First-principles data

SevenNet-0 (machine-learned potential) gives Mn2FeAl (P4/mmm) a cell volume per atom of 12.4 Å3/atom.